First-principles data

- InScO3(11-20) surface [#148], film 10.7 angstroms in thickness: LDA avg. NN distance r_NN 2.027 angstrom, z_max − z_min of the slab's atomic positions 9.982 angstrom, shortest interatomic contact 1.888 angstrom